Calculated properties

Compound; Case; Theory; Remark; Thermodynamic charge transition level ε(+1/0) relative to the valence band maximum of monolayer MoS2 [eV]
a Mo vacancy near the interface of amorphous HfO2 on monolayer MoS2; 3.1 Å into the monolayer MoS2 from interface 2, at a site bonded to 6 S; TASK; "one site in one model; a metastable level in HSE06; the carrier is trapped on other atoms nearby; not converged with the cell's size; the same calculation in HSE06 missed its lab check"; 0.55